First-principles data

When the AlN (10−10) (wurtzite type)–Ag (111) interface is calculated with r²SCAN+rVV10, the separation between the metal and substrate slabs is 2.26 Å.
When the BeAl2O4 (100) (olivine type)–Ni (111) interface is calculated with r²SCAN+rVV10, the separation between the metal and substrate slabs is 1.88 Å.
When the AlF3 (11−20) (rhombohedral trifluoride type)–Li (110) interface is calculated with r²SCAN+rVV10, the separation between the metal and substrate slabs is 0.86 Å.
When the TaN (001) (rock salt structure)–NiAl (110) interface is calculated with r²SCAN+rVV10, the separation between the metal and substrate slabs is 2.05 Å.
When the Ti-terminated CaTiO3 (010) (orthorhombic perovskite type)–Zn (0001) interface is calculated with r²SCAN+rVV10, the separation between the metal and substrate slabs is 2.35 Å.
When Ga(010) on Y2O3(110) (bixbyite structure) is calculated with r²SCAN+rVV10, the separation between the metal and substrate slabs is 1.96 Å.
When the Ga2O3 (11−20) (corundum structure)–Ir (001) interface is calculated with r²SCAN+rVV10, the separation between the metal and substrate slabs is 1.75 Å.
When the PbF2 (111) (fluorite type)–Mo (110) interface is calculated with r²SCAN+rVV10, the separation between the metal and substrate slabs is 1.64 Å.
We ran r²SCAN+rVV10 on the Hf-terminated SrHfO3 (101) (orthorhombic perovskite type)–CuZn (110) interface and found that its separation between the metal and substrate slabs is 2.29 Å.
We ran r²SCAN+rVV10 on the Sn-terminated CaSnO3 (010) (orthorhombic perovskite type)–Ag (001) interface and found that its separation between the metal and substrate slabs is 1.96 Å.
We ran r²SCAN+rVV10 on the La2SiO5 (−101) (X1 oxyorthosilicate type)–Sb (0001) interface and found that its separation between the metal and substrate slabs is 2.49 Å.
We ran r²SCAN+rVV10 on the WO3 (010) (monoclinic tungsten trioxide type)–Co (0001) interface and found that its separation between the metal and substrate slabs is 1.36 Å.